Computed values

Ag2Au9Zn4 (P-3m1) by r2SCAN meta-GGA -> electron occupation of the 4d subshell per silver atom 9.9, silver 4d band centre (filled states only, Fermi level at zero) -4.51 eV, electron occupation of the 5d subshell per gold atom 9.8, gold 5d band centre (filled states only, Fermi level at zero) -4.66 eV, electron occupation of the 3d subshell per zinc atom 10, zinc 3d band centre (filled states only, Fermi level at zero) -7.71 eV
C6H18MgN4O12S2 (P-1) by r2SCAN+rVV10 -> electron occupation of the 2p subshell per nitrogen atom 3.4, VBM-referenced center of mass of the occupied N 2p partial DOS -4.46 eV, electron occupation of the 1s subshell per hydrogen atom 0.4, VBM-referenced center of mass of the occupied H 1s partial DOS -6.73 eV, electron occupation of the 2p subshell per carbon atom 2.8, VBM-referenced center of mass of the occupied C 2p partial DOS -4.35 eV
Ba2Pd4ZnGa3 (P-4m2) by r2SCAN meta-GGA -> electron occupation of the 5p subshell per barium atom 5.9, barium 5p band centre (filled states only, Fermi level at zero) -13.46 eV, electron occupation of the 4d subshell per palladium atom 9.4, palladium 4d band centre (filled states only, Fermi level at zero) -3.17 eV, electron occupation of the 3d subshell per zinc atom 10, zinc 3d band centre (filled states only, Fermi level at zero) -7.34 eV
LaCu2Ag (Cmcm) by r2SCAN meta-GGA -> electron occupation of the 5d subshell per lanthanum atom 2.3, lanthanum 5d band centre (filled states only, Fermi level at zero) -2.33 eV, electron occupation of the 4f subshell per lanthanum atom 0.2, lanthanum 4f band centre (filled states only, Fermi level at zero) -2.00 eV, electron occupation of the 3d subshell per copper atom 9.7, copper 3d band centre (filled states only, Fermi level at zero) -3.11 eV
HfMnRh4Zn2 (P4/mmm) by r2SCAN meta-GGA -> electron occupation of the 3d subshell per zinc atom 10, zinc 3d band centre (filled states only, Fermi level at zero) -6.90 eV
Co3Rh2Ir4 (C2/m) by r2SCAN meta-GGA -> electron occupation of the 3d subshell per cobalt atom 7.6, cobalt 3d band centre (filled states only, Fermi level at zero) -2.79 eV, electron occupation of the 4d subshell per rhodium atom 8.2, rhodium 4d band centre (filled states only, Fermi level at zero) -3.17 eV, electron occupation of the 5d subshell per iridium atom 7.9, iridium 5d band centre (filled states only, Fermi level at zero) -3.69 eV
MgSn(AsO4)2 (C2/m) by r2SCAN meta-GGA -> electron occupation of the 5s subshell per tin atom 0.6, VBM-referenced center of mass of the occupied Sn 5s partial DOS -7.77 eV, electron occupation of the 5p subshell per tin atom 0.9, VBM-referenced center of mass of the occupied Sn 5p partial DOS -5.28 eV, electron occupation of the 4s subshell per arsenic atom 0.5, VBM-referenced center of mass of the occupied As 4s partial DOS -9.04 eV
Cs2RbScCl6 (Fm-3m) by r2SCAN+rVV10 -> electron occupation of the 5p subshell per cesium atom 6.0, VBM-referenced center of mass of the occupied Cs 5p partial DOS -6.17 eV, electron occupation of the 4p subshell per rubidium atom 6.0, VBM-referenced center of mass of the occupied Rb 4p partial DOS -8.16 eV, electron occupation of the 3d subshell per scandium atom 1.5, electron occupation of the 3p subshell per chlorine atom 5.6